Computed values

elementary step RuH2(PF3)2* → RuH(PF3)2* + H* on the Ru/Si-terminated (110) surface of RuSi in the CsCl structure type
functional: rev-vdW-DF2
remark: this method puts whole depositions too far uphill
reaction energy with each species adsorbed separately: 0.11 eV

dissociation of adsorbed RuOF2 into adsorbed RuF2 and O on Ru(0001)
functional: rev-vdW-DF2
remark: this method puts whole depositions too far uphill
reaction energy with each species adsorbed separately: -0.57 eV

reaction CpH* → (Cp)* + H* on Si-terminated TiSi(210) (axes b < c < a)
functional: r2SCAN+rVV10//rev-vdW-DF2
remark: not checked against measurements
reaction energy with each species adsorbed separately: -0.67 eV

H2* + Cl* → HCl* + H* on Mo(321)
functional: r2SCAN+rVV10//rev-vdW-DF2
remark: not checked against measurements
reaction energy with each species adsorbed separately: 1.78 eV

SiCl2N(CH3)2* → N(CH3)2* + SiCl2* on Si-terminated NiSi2(111)
functional: r2SCAN+rVV10//rev-vdW-DF2
remark: not checked against measurements
reaction energy with each species adsorbed separately: 0.23 eV

dissociation of adsorbed SiHCl3 into adsorbed SiHCl2 and Cl on Rh(111)
functional: r2SCAN+rVV10//rev-vdW-DF2
remark: not checked against measurements; the slab's lower magnetic state isn't used
reaction energy with each species adsorbed separately: -1.96 eV

dissociation of adsorbed CH3CHO into adsorbed CH2CHO and H on Cu(111)
functional: RPBE//rev-vdW-DF2
remark: not checked against measurements
reaction energy with each species adsorbed separately: 0.72 eV

SiFI3(ads) → SiI3(ads) + F(ads) on CoSi(100) with mixed Co/Si termination
functional: RPBE//rev-vdW-DF2
remark: not checked against measurements
reaction energy with each species adsorbed separately: -0.04 eV